- SnZrSe2Te2, atomically thin sheet, biaxial strain ε_∥ = +2.4%: LDA (remark: doubtful) density of states within about 0.2 eV of the Fermi level 0.274 states/eV per atom
- TaMoC2 (P-3m1, no. 164): PBE+SOC density of states within about 0.2 eV of the Fermi level 0.576 states/eV per atom, mean Fermi velocity 3.828 10⁵ m/s
- Bi3As5 (R3m, no. 160), pressure: 2 GPa: TPSS (remark: doubtful) density of states within about 0.2 eV of the Fermi level 0.066 states/eV per atom
- Sr2TaSnO6 (P4/mmm, no. 123), pressure: 5 GPa: WC density of states within about 0.2 eV of the Fermi level 0.393 states/eV per atom
- Pt2PdNiSi4 (Pm, no. 6), -1% uniaxial strain parallel to [001]: GGA-PBE density of states within about 0.2 eV of the Fermi level 0.289 states/eV per atom, energy relative to the unstrained cell 0.610 meV/atom, uniaxial stress, positive in tension -1.544 GPa
- Zr2Si3C4Ge (P3m1, no. 156): rev-vdW-DF2 density of states within about 0.2 eV of the Fermi level 0.174 states/eV per atom
- Heusler MnNi2Sn (Fm-3m): TPSS density of states within about 0.2 eV of the Fermi level 0.619 states/eV per atom, mean Fermi velocity 4.715 10⁵ m/s, spin polarisation near the Fermi level -24.91 %, largest spin moment on one atom 3.655 μB
- NbPCl (R3m): LDA density of states within about 0.2 eV of the Fermi level 0.816 states/eV per atom, mean Fermi velocity 2.844 10⁵ m/s
- Hg2TeS (Ima2, no. 46): GGA-PBEsol density of states within about 0.2 eV of the Fermi level 0.390 states/eV per atom
- hcp elemental tantalum: GGA-PBEsol density of states within about 0.2 eV of the Fermi level 1.242 states/eV per atom
- dimolybdenum nitride (R-3m, no. 166), -2.25% (0001) biaxial strain: LDA density of states within about 0.2 eV of the Fermi level 0.563 states/eV per atom, mean Fermi velocity 4.108 10⁵ m/s
- ScNbSe4 (P-6m2, no. 187), +2.4% (0001) biaxial strain: LDA (VWN) density of states within about 0.2 eV of the Fermi level 1.180 states/eV per atom